{"formula": "4H-SiC", "case": "started as P63mc (form 1)", "xc": "GFN1-xTB (tight binding)", "relative energy E_rel (reference: P3m1 structure) [meV/atom]": -488.8}